Computed values

According to r²SCAN+rVV10, the etch step I2(g) → I (on its neighbour I) + I (on the site's own Ge), with the surface's Ge-I parted, which frees I2 (the first reaction of I2 near the Ge-Si back bond of (*Si)GeI3) on Si(111) with one H on each top Si atom (surface unit cell of 1.15 nm²) has a zero-point energy contribution to the activation energy from the adsorbed state of -0.01 eV, a zero-point vibrational energy correction to the TS energy, with separated reactants as the zero of energy of 0.00 eV, a zero-point energy contribution to the adsorption energy prior to reaction of 0.01 eV and a zero-point vibrational energy correction to the reaction energy, separated reactants to product of 0.01 eV.

At the ωB97X-D3(BJ) level, gaseous TeCl(OiPr)⁻ (doublet, anion of: chloro(isopropoxo)tellurium) shows a q_Hirshfeld(Te) of -0.03 e, a q_Hirshfeld(Cl) of -0.57 e, a Hirshfeld (stockholder) charge of the isopropoxy moiety of -0.40 e, an integrated spin density on the Te atom (Hirshfeld partitioning) of 0.82, an integrated spin density on the Cl atom (Hirshfeld partitioning) of 0.05 and a Hirshfeld spin population (N_α − N_β) of the iPrO moiety of 0.13.

At the HSE06 level, a silicon vacancy (V_Si) in beta-Si3N4 (space group P6_3/m, #176) (charge -1, spin 1/2, about C1 symmetry, nucleus: N with 3 Si at 1.73 to 1.75 Å, 2.85 Å from the atom with the most spin) shows a ¹⁴N A-tensor eigenvalue of smallest magnitude of 1.48 MHz, an intermediate-magnitude principal value of the ¹⁴N hyperfine tensor of 1.56 MHz, a ¹⁴N HFC tensor principal value of greatest magnitude of 5.32 MHz and a core-polarization contribution to the ¹⁴N isotropic hyperfine coupling constant of -1.09 MHz.

At the HSE06 on r²SCAN geometries level, a Ga atom (neighbours O at 1.82, 1.91 and 1.92 Å; nearest metal Ga at 2.84 Å; 2.06 Å from the defect) with the most spin in its sphere at interstitial H (charge 0; as a hydroxyl; nearest metals Ga at 2.1 Å, Ga at 2.4 Å, Ga at 2.6 Å, Ga at 2.9 Å and Ga at 3.4 Å) in amorphous form of Ga2O3 (remark: not checked against measurements; a learned potential made the glass; this method's Ga and In couplings were 30 to 70% too small in two measured radicals; the isotropic part lacks core polarization; this form is never the stable one in HSE06) shows an a_iso for ⁶⁹Ga of 2907 MHz, a ⁶⁹Ga hyperfine tensor principal component with the smallest absolute value of 2818 MHz, a ⁶⁹Ga hyperfine coupling A_yy (intermediate-magnitude principal value) of 2825 MHz and a principal ⁶⁹Ga HFCC (largest in magnitude) of 3077 MHz.

According to r²SCAN, a native fluorine interstitial (F_i) in fluorite CaF2 (charge -1, atom: Ca with 9 F at 2.34 to 2.59 Å, 2.6 Å from the defect) has a net Bader charge on Ca in the ground state of 1.70 e and a change in Ca Bader charge relative to the perfect crystal of 0.01 e.

According to CCSD(T)//ωB97X-D3(BJ), the gas-phase ion-pair formation e⁻ + SnH2(NMe3) → SnH2⁻ + NMe3⁺ + e⁻ (remark: not checked against measurements) has a thermochemical reaction threshold ΔE(0 K) of 7.74 eV.

According to r²SCAN+rVV10, the band of the bend of SH bonded to Ge (one mode per cell) at the reacting site after the step H2S(g) → SH* + H* (at two bonded surface atoms (bare Ge and bare Ge)) on otherwise H-passivated (110) surface of Ge (1.4 nm² supercell) (remark: the product may have lower forms) has a wave number (harmonic) of 704 cm-1 and a harmonic frequency with H replaced by D of 513 cm-1.

At the r²SCAN ΔSCF on r²SCAN+rVV10 geometries level, an S atom (bonded to O and 2 Cl, and to Si of the surface) of intact adsorbed SOCl2 on bare NiSi(010), in the setting Pnma, whose b is the shortest axis (coverage 0.89 per nm²) (remark: not checked against measurements; the thin slab distorts; the surface is metastable, as it has a lower form; at best metastable, as a reacted form is lower) shows a shift in sulfur 2p3/2 binding energy, after addition of the substrate's work function before adsorption, from that of sulfur bonded to O and 2 Cl in SOCl2 vapour of -5.64 eV, an initial-state part of the S 2p3/2 shift (relative to S bonded to O and 2 Cl in gaseous SOCl2, after adding the adsorbate-free surface's work function) of -1.35 eV and a final-state (screening) part of the S 2p3/2 shift (relative to S bonded to O and 2 Cl in gaseous SOCl2, after adding the adsorbate-free surface's work function) of -4.29 eV.

According to optB88-vdW//r²SCAN+rVV10, butanethiol adsorbed on methylated amorphous SiO2 (a model of SiOCH), with 2.8 Si-CH3 and 1.4 OH per nm² (1.45 nm² cell) (remark: not checked against measurements; one patch of a glass that a learned potential made; the slab may have a lower form) has an adsorption energy for molecular (undissociated) adsorption, negative if favorable of -0.96 eV.

According to RPBE on rescaled rev-vdW-DF2 geometries, Pt in place of one Si atom 0.4 Å below the Si-terminated ZrSi2(021) surface (axes c < a < b, Pt relaxes off the site) (remark: the same calculation in rev-vdW-DF2 missed its lab check on pure metals) has an E_sub (Pt replacing Si, solid Pt and Si as references) of -1.37 eV and a segregation energy E_seg with respect to the same type of site at a depth of 5.3 Å (negative if this site is favoured) of -1.23 eV.

At the rev-vdW-DF2 level, TiN(111) with 1 ML O on the next N sites, H on 1/3 of the O, and adsorbed O3 (molecular adsorption, coverage 1.08 nm⁻²) (remark: not checked against measurements; an idealized termination; at best metastable, as a reacted form is lower in r2SCAN+rVV10; a bond of the surface opens) shows a ΔE_ads (negative means binding) of -3.22 eV.

According to transition-state theory on rev-vdW-DF2//r²SCAN+rVV10, the reaction N-H* + MoF6 → N-MoF5* + HF on AlN(0001) surface terminated by NH2 on three quarters of the top Al and by NH3 on the remaining quarter (surface cell area 1.00 nm², p = 10 Pa) (remark: this method missed its lab check on sticking probabilities; a lower path may exist; a proton moves first, over the path's highest saddle; includes a surface proton's move; other bonds change too; the polar slab has an unscreened field) has an Arrhenius activation energy for reaction from the adsorbed state (250 °C) of 0.38 eV and a log10 of the rate constant from the adsorbed state in s⁻¹ at 250 °C of 9.7.

At the RPBE//rev-vdW-DF2 level, dissociation of adsorbed Ir(cyclo[CCHCHCHCH])(CO)2 into Ir(CO)2* and cyclo[CCHCHCHCH]* on Ir(111) shows an activation energy from the adsorbed reactant of 0.62 eV.

At the r²SCAN-D4//ωB97X-D3(BJ) level, the gas-phase dissociative electron attachment e⁻ + AlMe3(NH3) → AlMe2(NH3)⁻ + CH3 (remark: not checked against measurements) shows a thermochemical reaction threshold ΔE(0 K) of 3.20 eV.

At the r²SCAN+rVV10 level, a C atom (bonded to O and 2 C, and to 2 W of the surface) of intact adsorbed acetylacetone (enol) on adsorbate-free W(110) (at a coverage of 0.88/nm²) shows a bonded C–O distance of 1.46 Å, a shortest C–C bond of 1.47 Å, a max. C-C bond distance of 1.50 Å, a minimum adsorbate–substrate bond length d(C–W) of 2.38 Å, a longest C–W(surf) bond length of 2.53 Å and a height h above the top non-H atom of the adsorbate-free slab of 2.0 Å.

According to rev-vdW-DF2 on r²SCAN+rVV10 geometries, one niobium atom on free-standing graphene with a double vacancy whose 4 edge atoms are replaced by oxygen (remark: not checked against measurements; leaving the opening costs more; a lower state that displaces an atom of the sheet isn't counted) has an out-of-plane migration barrier through the layer, starting at the deepest site of 1.28 eV.

According to RPBE//rev-vdW-DF2, CH3CC(a) → CH3C(a) + C(a) on the ruthenium (0001) surface (remark: not checked against measurements) has a reaction energy for separately adsorbed reactants and products of -0.28 eV.

According to ωB97M-V/SMD//B3LYP-D4, the H2SO4-induced splitting of the Si–N bond in a water-solvated silicon nitride cluster (Si(NHSiH3)3-NH2) (3 more waters included explicitly, 1 mol dm⁻³ etchant with its components already associated, proceeds associatively) (remark: this method missed its lab check; ωB97M-V's Si-N barriers are far below those from measured etch rates) has an electronic part (gas phase) of the Gibbs activation barrier at 25 °C of 113.8 kJ/mol, a ΔΔG‡_solv (continuum model, 25 °C) of -101.2 kJ/mol, a zero-point energy contribution to the Gibbs free energy of activation at 25 °C of 5.9 kJ/mol, a ΔH_therm contribution to ΔG‡(25 °C) of -9.0 kJ/mol and a −TΔS‡ at 25 °C of 21.7 kJ/mol.

According to ωB97M-V/SMD//B3LYP-D4 with 12 explicit outer waters plus a DLPNO-CCSD(T) correction found without them, [WO2(OH)2(H2O)2](aq) + C2H5NO2 ⇌ [WO2(C2H4NO2)(OH)(H2O)](aq) + 2 H2O (ligand, in any protonation state: glycinate) (remark: not checked against measurements, and ωB97M-V/SMD's mean absolute error on binding constants is 1.8 log units) has a decimal logarithm of the equilibrium constant K at 25 °C of 2.8.

At the harmonic transition-state theory on r²SCAN+rVV10//rev-vdW-DF2 level, cleavage of hydrogen from surface-bound CH2, with CH and H both staying adsorbed, on tetragonal WSi2(112) terminated by silicon (remark: the same calculation in rev-vdW-DF2 missed its lab check on barriers; the surface itself rearranges) shows a log10 k_fwd (s⁻¹) at 200 °C of 5.3, a log10 k_fwd (s⁻¹) at 300 °C of 6.7, a log10 k_fwd (s⁻¹) at 400 °C of 7.6 and a base-10 logarithm of the per-site reverse rate constant in s⁻¹ at 300 °C and unit coverages of 2.5.

At the rev-vdW-DF2 with HSE06 band edges level, the arsenic interstitial (As_i) in rhombohedral LiNbO3 (space group R3c, #161) (Δμ_i = 0 for all elements, relative to the elemental phases) (remark: a lower state may be missing; an unsure finite-size correction; the guest may have taken a host atom's site; not checked against measurements) shows a defect formation energy at mid-gap of -0.16 eV and a q minimizing the formation energy E_f(q) at E_F = E_g/2 above the VBM of 5 e.

At the PBEsol level, wurtzite GaN co-doped with Ca (8.33% of cation sites) and Zr (8.33% of cation sites) (film orientation (0001), +2% biaxial strain, Ga40Ca4Zr4N48 simulation cell, one quasi-random structure) (remark: not checked against measurements) shows a thickness-mode electromechanical coupling coefficient kt² of 6.9 %.

According to transition-state theory on CCSD(T)//PBE0-D3(BJ), the gas-phase reaction SiH3Cl + NH3 → SiH3(NH2) + HCl (remark: not checked against measurements; the barrier from the reactants' complex may be much higher) has a log10 of the pseudo-first-order rate coefficient (s⁻¹) at 200 °C under 100 Pa of the co-reactant of -4.3, a log10 of the pseudo-first-order rate coefficient (s⁻¹) at 300 °C under 100 Pa of the co-reactant of -3.1 and a log10 of the pseudo-first-order rate coefficient (s⁻¹) at 400 °C under 100 Pa of the co-reactant of -2.2.

According to ωB97M-V//ωB97X-D3(BJ), the homogeneous gas reaction in which AlCl3 and SiH(CH3)3 swap ligands to yield AlHCl2 and SiCl(CH3)3 has an Eckart tunnelling factor κ at 100 °C for the highest TS of 1, an Eckart tunnelling factor κ at 200 °C for the highest TS of 1, an Eckart tunnelling factor κ at 300 °C for the highest TS of 1 and an Eckart tunnelling factor κ at 400 °C for the highest TS of 1.